DFT results

triclinic SrC2O4·H2O (P-1) by r2SCAN => per-atom electron population of the occupied H(1s) states 0.4, H 1s-band center vs. VBM (occupied states) -6.81 eV, per-atom electron population of the occupied C(2p) states 1.8, C 2p-band center vs. VBM (occupied states) -6.00 eV, per-atom electron population of the occupied O(2p) states 4.8, O 2p-band center vs. VBM (occupied states) -3.05 eV
monoclinic LaPt2Sn2 (P21/m), 119Sn Mössbauer spectrum by r2SCAN => average isomer shift relative to CaSnO3 or SnO2 1.61 mm/s
Ca2NpIr3 (R-3m) by r2SCAN => imaginary part of the interband dielectric function at 0.5 eV 28, imaginary part of the interband dielectric function at 0.75 eV 31, imaginary part of the interband dielectric function at 1 eV 34, imaginary part of the interband dielectric function at 1.25 eV 28, imaginary part of the interband dielectric function at 1.5 eV 26, imaginary part of the interband dielectric function at 2 eV 21
tetragonal Sc4Mg3Ga (P4/mmm) by r2SCAN => ρλ figure of merit along the worst transport axis 29.1 ×10⁻¹⁶ Ω m², degree of transport spin polarisation 2 %
orthorhombic La2PtO4 (Cmce) by r2SCAN => electron effective mass 2.10 m_e
HP3-silicon disulfide by r²SCAN shifted to the HSE06 gap => direct-transition absorption onset at α = 1 × 10⁴ cm⁻¹ 4.49 eV, theoretical offset of the absorption onset above the band gap 0.29 eV, direct-transition absorption onset at α = 10 × 10⁴ cm⁻¹ 4.92 eV, direct optical absorption coefficient α at λ = 589 nm 0.00 per μm, limiting efficiency of a 0.5-micrometre-thick solar cell based on the direct absorption spectrum 0.0 %
C2H30MgO18S2 (R-3) by HSE06 => theoretical VBM–CBM gap 7.25 eV
triclinic NaLi2PuCl8 (P-1) by r²SCAN+rVV10 => magnetic moment 0.25 μB per atom
LiLaGe (P-62m) by r2SCAN => CIE L* 77, CIELAB a* (+ red, − green) 0.00, CIE b* -1, chroma C* 1
orthorhombic V12Sn3P (Pmmm) by r2SCAN => E_form -0.23 eV per atom
cubic Ni5PtSe8 (F-43m) by r2SCAN => E_form -0.34 eV per atom
orthorhombic TeSe2 (Cmmm) by r²SCAN+rVV10 => NN Se–Se separation 2.64 angstrom, nearest-neighbour Te–Se distance 2.80 angstrom
tetragonal Ti4WIr5 (P4/mmm) by r2SCAN => per-atom electron population of the occupied Ti(3d) states 2.8, titanium 3d band centre (filled states only, Fermi level at zero) -2.73 eV, per-atom electron population of the occupied W(5d) states 4.9, tungsten 5d band centre (filled states only, Fermi level at zero) -3.27 eV, per-atom electron population of the occupied Ir(5d) states 7.9, iridium 5d band centre (filled states only, Fermi level at zero) -3.58 eV
triclinic C28H34N8O4Se2 (P-1) by r²SCAN+rVV10 => E_form -0.17 eV per atom
tetragonal CaPt4Zn4 (P42/nmc) by r2SCAN => imaginary part of the interband dielectric function at 0.5 eV 60, imaginary part of the interband dielectric function at 0.75 eV 29, imaginary part of the interband dielectric function at 1 eV 28, imaginary part of the interband dielectric function at 1.25 eV 28, imaginary part of the interband dielectric function at 1.5 eV 21, imaginary part of the interband dielectric function at 2 eV 16
Hg4CdF10 (I4/m) by r²SCAN shifted to the HSE06 gap + spin-orbit coupling => long-wavelength limit of the optical refractive index n∞ 1.74, ε∞ 3.03, refractive index at a wavelength of 589 nm 1.77, birefringence Δn at long wavelengths 0.000, Δn at 589 nm 0.000, Abbe value 30
triclinic C10H15ClN4OSZn (P-1) by r²SCAN+rVV10 => E_form -0.19 eV per atom
tetragonal HfSbAs (P4/nmm) by r2SCAN => imaginary part of the interband dielectric function at 0.5 eV 22, imaginary part of the interband dielectric function at 0.75 eV 20, imaginary part of the interband dielectric function at 1 eV 21, imaginary part of the interband dielectric function at 1.25 eV 17, imaginary part of the interband dielectric function at 1.5 eV 18, imaginary part of the interband dielectric function at 2 eV 29
rhombohedral NiPdO3 (R-3) by r²SCAN+U => max. atomic-sphere spin moment ms 1.65 μB
MgAg4Al3 (C2/m) by r2SCAN => E_form -0.06 eV per atom
tetragonal Mg4Rh3 (I4/mmm) by r2SCAN => nearest-neighbour Mg–Rh distance 2.63 angstrom
orthorhombic Ta6MoMn5 (Cmmm) by r2SCAN => ⟨q_Bader⟩(Ta) 0.71 e, ⟨q_Bader⟩(Mo) -0.76 e, ⟨q_Bader⟩(Mn) -0.70 e
orthorhombic Y3O2N (Pnma) by HSE06 => theoretical VBM–CBM gap 0.00 eV
trigonal Sr2ClF3 (P-3m1) by r²SCAN shifted to the HSE06 gap => long-wavelength limit of the optical refractive index n∞ 1.60, ε∞ 2.56, refractive index at a wavelength of 589 nm 1.61, birefringence Δn at long wavelengths 0.013, Δn at 589 nm 0.014, Abbe value 69